DFT-r2SCAN gives B-Nb2O5 in C2/c a κ_lat along the a axis at 600 K from the phonon Boltzmann equation in r2SCAN of 3.71 W m-1 K-1, a b-axis lattice thermal conductivity at 600 K from the Boltzmann transport equation with r2SCAN of 3.81 W m-1 K-1, a lattice thermal conductivity along [001] at 600 K obtained by solving the BTE with r2SCAN force constants of 4.31 W m-1 K-1, a phonon mean free path at which the normalized cumulative κL reaches 0.5 (BTE with r2SCAN, T = 600 K) of 11.2 nm, a direction-averaged phonon thermal conductivity of the isotopically pure crystal at 600 K from the Boltzmann transport equation with r2SCAN of 3.83 W m-1 K-1 and a r2SCAN BTE 4ph share of heat-carrying phonon scattering at T = 600 K of 10.3 %.